DFT results

- cubic Fe₉S₈ (iron sulfide) (#225): DFT (PBEsol) (remark: doubtful) volume 13 Å³/atom
- orthorhombic GeS₂ (#43), Ir substitutional on Ge (site 1 of 2), with 8.33% iridium: DFT (r2SCAN) net spin moment of the cell 1 μB, largest spin moment on one atom 0.388 μB
- trigonal Zr₈Ga₄CN₃ (#164), neutral Zr-site vacancy (site 3 of 4), 48-atom supercell: r2SCAN+SOC density of states within about 0.4 eV of the Fermi level 0.350 states/eV per atom
- monoclinic Mg₂Cd₂ZnTe₅ (magnesium cadmium zinc telluride) (#8), neutral Mg-on-Zn antisite defect, 40-atom host supercell, chemical potentials taken from the elemental phases: SevenNet-l3i5 (machine-learned potential) defect formation energy -0.9 eV
- V2CrB6 (P6/mmm): rMS-RPBEl density of states within about 0.2 eV of the Fermi level 0.405 states/eV per atom, spin polarisation near the Fermi level 1.47 %, largest spin moment on one atom 1.526 μB
- Ta2Si (I4/mcm), Al substituting for Ta, 1 in 16: DFT (r2SCAN) lattice constant a 6.174 Å, lattice constant c 5.015 Å, mean distance from the doped site to its 15 nearest neighbours 3.005 Å, change in volume per atom -0.501 %
- CdZn3Te4 (Cm), (010) surface, 10.9 Å film: hybrid DFT (HSE06) calculated band gap 2.4 eV
- HfAuAg, (110) film, about 8 Å thick: DFT (r2SCAN) density of states within about 0.2 eV of the Fermi level 0.535 states/eV per atom
- Au4Si (C2221), (001) surface, 3.9 Å film: DFT-LDA (remark: doubtful: it includes the strain energy of another functional's geometry) surface energy 1.6 J/m2
- Ti4AuGa3 (P4/mmm), Sn substituting for Ga (site 2 of 2), 1 in 12: r2SCAN+SOC density of states within about 0.4 eV of the Fermi level 0.714 states/eV per atom
- tetragonal intermetallic Pt₂Ni₃ (#139), (101) facet, 7.9 Å thick film: CHGNet 0.3.0 (machine-learned potential) surface energy 1.6 J/m2
- cubic intermetallic BaSrAl₄ (#216), K substitutional on Sr, 1 out of 4: WC density of states within about 0.4 eV of the Fermi level 0.531 states/eV per atom